Computed values

With PBEsol, we obtain for Mn2CoIn (F-43m) (+2.4% biaxial strain in the (001) plane) (remark: doubtful) a crystallographic density Dx of 8.721 g/cm^3, an average nearest-neighbor distance of 2.600 Å, a shortest Co–neighbor distance in the first coordination shell of 2.600 Å, a longest center-to-vertex distance in the Co coordination polyhedron of 2.600 Å and a perpendicular strain ε⊥ along the (001) normal of -2.895 %.
With r²SCAN, we obtain for Y2Ag2ZrSnS8 (No. 12) (remark: doubtful: the gap is so narrow that the bands may be inverted) a harmonic mean of the directional hole effective masses of 0.473 m₀.
With evGW0@r2SCAN, we obtain for C20H20S2 (No. 2) (at 0.5 gigapascals) a theoretical energy gap of 4.67 eV.
With LDA, we obtain for ordered MoReS3.5Te0.5 (No. 6) a formation energy of -0.83 eV per atom.
Calculations on Nb6Cr (No. 12) with PBEsol yield a volume per atom of 16.6 Å³/atom.
Calculations on LiLuNiGe (No. 216) with PBEsol yield a volume per atom of 14.4 Å³/atom.
With r2SCAN-L, we obtain for lithium orthoniobate (Li3NbO4) (No. 121) (in the unit cell of Li3VO4) (remark: doubtful) a harmonic mean of the directional hole effective masses of 2.559 m₀.
Calculations on ordered In0.4Ga0.6As0.6Sb0.4 (No. 160) (uniaxially strained by +1.5% along [0001], zero transverse strain) with PET-OMat-S+D3(BJ) (machine-learned potential) yield an E(ε) − E(0) of 2.013 meV atom⁻¹ and a uniaxial stress σ (positive in tension) of 1.527 GPa.
Calculations on YGa3 (No. 139) with PET-OMat-S (machine-learned potential) yield a formation energy of -0.49 eV per atom.
Calculations on Ca3PClBr2 (P4/mmm) with SevenNet-0+D3(BJ) (machine-learned potential) yield a lowest zone-centre optic mode frequency (negative when imaginary) of 37.96 cm⁻¹.
With SevenNet-0 (machine-learned potential), we obtain for ordered In0.125Sc0.875N (No. 166) a B0 of 174 GPa.
Calculations on Fe6PtPd (No. 225) with mBEEF yield a formation energy of -0.14 eV per atom.
With PBEsol, we obtain for Hf2CrIr (No. 123) a longitudinal wave velocity of the polycrystalline aggregate of 4.246 km s⁻¹, a speed of sound (shear waves, polycrystal) of 2.106 km s⁻¹ and a Debye temperature from elastic constants of 276.6 K.
Calculations on ordered InSe0.5S0.5 (No. 160) with r2SCAN+rVV10 yield an electron effective mass of 0.14 m₀.
Calculations on ZrGeSi4N8 (I-4) with r²SCAN (remark: doubtful: the cell is unstable against strain in DFT) yield an elastic stiffness c11 of 167.2 GPa, an elastic stiffness c12 of 377.4 GPa, an elastic stiffness c13 of 179.1 GPa, an elastic stiffness c33 of 213.9 GPa and an elastic stiffness c44 of 126.9 GPa.
Calculations on Nb6Pt7 (No. 166) with HSE06 yield a volume per atom of 16.5 Å³/atom.
With r²SCAN, we obtain for Ca2OF2 (No. 164) an isotropic shear modulus μ (Hill approximation) of 44.75 GPa, a Hill-averaged Young's modulus of 115.9 GPa, an elastic stiffness c11 of 160.6 GPa, an elastic stiffness c12 of 80.91 GPa and an elastic stiffness c13 of 65.80 GPa.
Calculations on Cd2Sn3O8 (No. 12) with TPSS yield a theoretical Eg^dir of 1.429 eV.
Calculations on K2CdSnI6 (No. 146) ((0001)-plane biaxial strain: +2%) with PBEsol yield a theoretical energy gap of 1.19 eV.
With PBEsol, we obtain for Zr3S (No. 182) an isotropic shear modulus μ (Hill approximation) of 41.02 GPa, a Hill-averaged Young's modulus of 110.5 GPa, an elastic stiffness c11 of 175.0 GPa, an elastic stiffness c12 of 88.70 GPa, an elastic stiffness c13 of 97.91 GPa and an elastic stiffness c33 of 162.1 GPa.
Calculations on CoNiZnO4 (No. 74) with BEEF-vdW yield a total magnetic moment per atom of 0.14 Bohr magnetons per atom.
Calculations on Rh21B6Sn2 (Fm-3m) with MACE-MPA-0 (machine-learned potential) (remark: without LO-TO splitting) yield a highest Γ-point phonon frequency of 356 cm⁻¹.
Calculations on IrCuZnGa (I-4m2) (+1.2% biaxial strain in the (001) plane) with PET-OMat-S (machine-learned potential) yield an E(ε) − E(0) of 1.443 meV atom⁻¹ and a mean biaxial stress (tension positive) of 1.278 GPa.
With LAK, we obtain for Cu3Sn2Sb (No. 123) (remark: doubtful: it includes the strain energy of another functional's geometry) a formation energy of 0.41 eV per atom.